DFT results

HSE06 gives tetragonal VF$_{4}$ (space group I4/mmm) a calculated band gap of 3.85 eV.